Crystal  Case  Method  Remark  Average initial-state O 1s BE shift vs. the same atoms in the defect-free cell [eV]
amorphous InGaZnO4 of low density (4.75 g/cm³)  12 O atoms (those within 4 Å of the defect) at an O vacancy (charge +2; the missing O was bonded to 3 In; nearest metals In at 2.2 Å, In at 2.3 Å, In at 2.6 Å, Ga at 3.3 Å and Zn at 3.7 Å)  r2SCAN  not checked against measurements; a learned potential made the glass; includes a lasting rearrangement of the glass; without the cell's charged background, about 0.2 eV higher per unit of positive charge  0.32